DFT results

[MACE-MPA-0 (machine-learned potential)] hexagonal Cu5Mg in P-62m, #189: Hill shear modulus = 35.84 GPa, polycrystalline Young's modulus (Hill) = 95.78 GPa, elastic stiffness c11 = 132.4 GPa, elastic stiffness c12 = 75.03 GPa, elastic stiffness c13 = 67.70 GPa, elastic stiffness c33 = 202.1 GPa
[PET-OMAD-S (machine-learned potential)] trigonal AsGaIn5Sb5 in P3m1, #156: Hill shear modulus = 22.00 GPa, polycrystalline Young's modulus (Hill) = 56.70 GPa, elastic stiffness c11 = 78.57 GPa, elastic stiffness c12 = 30.05 GPa, elastic stiffness c13 = 25.41 GPa, elastic stiffness c33 = 83.58 GPa
[r2SCAN+rVV10] NaCl-type stannous selenide, started as Pmmn: Hill shear modulus = 33.23 GPa, polycrystalline Young's modulus (Hill) = 83.36 GPa, relative total energy (Cmcm phase taken as zero) = 17.27 meV atom⁻¹, νH = 0.255, speed of sound (longitudinal, polycrystalline) = 4.056 km/s, polycrystalline transverse sound velocity = 2.328 km/s; vs lab value: SnSe (Pnma): Young's modulus = 26.4 GPa (ultrasonic pulse echo), Poisson's ratio = 0.37 (ultrasonic pulse echo), transverse speed of sound = 1250 m/s (ultrasonic pulse echo); SnSe (α, Pnma): shear modulus = 16 GPa, longitudinal speed of sound = 2.717 km/s
[r²SCAN] tetragonal Cd4S2SeTe in P-4m2, #115: Hill shear modulus = 15.46 GPa, polycrystalline Young's modulus (Hill) = 42.25 GPa, elastic stiffness c11 = 80.98 GPa, elastic stiffness c12 = 32.64 GPa, elastic stiffness c13 = 46.49 GPa
[r²SCAN] orthorhombic Al2AsIn3P4 in Imm2, #44: Hill shear modulus = 39.33 GPa, polycrystalline Young's modulus (Hill) = 100.3 GPa, νH = 0.276, empirically estimated Vickers hardness = 5.939 GPa, speed of sound (longitudinal, polycrystalline) = 5.537 km/s
[SevenNet-0 (machine-learned potential)] rhombohedral La2MgO6Si in R-3, #148: Hill shear modulus = 55.10 GPa, polycrystalline Young's modulus (Hill) = 149.3 GPa, elastic stiffness c11 = 253.7 GPa, elastic stiffness c12 = 152.8 GPa, elastic stiffness c13 = 106.0 GPa, elastic stiffness c33 = 312.5 GPa
[r²SCAN] tetragonal GaHg2LiTe4 in I-4, #82: Hill shear modulus = 14.33 GPa, polycrystalline Young's modulus (Hill) = 37.76 GPa, elastic stiffness c11 = 46.59 GPa, elastic stiffness c12 = 29.22 GPa, elastic stiffness c13 = 27.90 GPa
[MACE-MPA-0 (machine-learned potential)] Hf2V3Cu in R-3m: Hill shear modulus = 37.74 GPa, polycrystalline Young's modulus (Hill) = 102.7 GPa, elastic stiffness c11 = 166.2 GPa, elastic stiffness c12 = 113.8 GPa, elastic stiffness c13 = 83.91 GPa, elastic stiffness c33 = 206.9 GPa